formula & symmetry & method & result & observed \\
\hline
PtCo2Nb & I-4m2 & r2SCAN meta-GGA & heat of formation -0.31 eV/atom & - \\
NbBiCa2O6 & R3 & r2SCAN+rVV10 & heat of formation -2.76 eV/atom & - \\
beta-K2CO3 & C2/c & r2SCAN meta-GGA & density 2.47 g/cm3; E_coh per atom 4.89 eV/atom & K2CO3 (P21/c): density = 2.42 g/cm³ (293 to 298 K) \\
Zn2CaP2 & P-3m1 & HSE06 hybrid DFT & heat of formation -0.81 eV/atom & - \\
YLiSiO4 & Cmcm & HSE06 hybrid DFT & theoretical minimum direct band gap 5.86 eV & - \\
CoCsCl4 & P21/c & r2SCAN+U & density 3.22 g/cm3; energy relative to competing phases 115 meV atom⁻¹ & - \\
CoScAlO4 & R3m & r2SCAN+U & maximum on-site magnetic moment 2.47 Bohr magnetons; Js 0.00 T; E(lowest non-FM order) − E(FM) -37 meV per magnetic atom & - \\
SrBaI4 & Pm & r2SCAN+rVV10 & theoretical electronic band gap 3.94 eV & - \\